Within PBEsol at r2SCAN's lattice, the oxygen–beryllium complex (O_C–Be_C) in cubic diamond (C) (charge -2, Cs symmetry) is found to have a mean distance from O to 2 C neighbours (for the defect's O) of 1.433 Å and a bond length Be-O (at the defect) of 1.589 Å.